Within r2SCAN+rVV10, the reaction F* + H* → HF(g) (recombinative desorption) at the two atoms of one dimer (Si-F and Ge-H) on otherwise clean Si(001)-2×1 (2.36 nm² cell) is found to have a zero-point correction to the activation barrier of -0.07 eV and a zero-point correction to the reaction energy (to the separated products) of -0.04 eV.
Within r2SCAN+rVV10, the etch step (*Si)2(*SiCl)SiCl + NH3(g) → (*Si)2(*SiCl)Si(NH2) + HCl(g) (NH3 replacing Cl) on chlorine-passivated Si(100)-2×1 surface with one chlorine atom on each dimer atom (supercell cross-section 1.18 nm²) (remark: the saddle covers only a later part of the step) is found to have a zero-point correction to the activation barrier (from the start of the path) of -0.14 eV and a zero-point vibrational energy (ZPVE) contribution to the transition state energy relative to isolated reactants of -0.02 eV.
The reaction O-Hf(C5H5)(NMe2)2* + NH3 → O-Hf(NH2)(NMe2)2* + CpH (co-reactant's ligand exchange; following O-H* + HfCp(NMe2)3 → O-Hf(C5H5)(NMe2)2* + HNMe2; the grafted Hf is bonded to one O of the surface) on SiO2(101) surface (α-cristobalite) bearing 4.9 OH/nm² as single silanols (periodic surface cell, 1.63 nm²) was studied in r2SCAN+rVV10, where its zero-point vibrational energy (ZPVE) correction to the barrier height, measured from the adsorbed state equals -0.19 eV, its zero-point vibrational energy (ZPVE) correction to the TS energy, relative to the separated reactants equals -0.09 eV, its ΔE_ZPE of adsorption, prior to reaction equals 0.10 eV and its zero-point energy correction to the reaction energy from the separated reactants to the separated products equals -0.04 eV.